Computed values

## half-Heusler ScAuSn [F-43m, no. 216]
r²SCAN results
relative energy of the ZrBeSi-type form: 226 meV per atom

## NbCoSn [F-43m]
r²SCAN results
relative energy of the ZrBeSi-type form: 247 meV per atom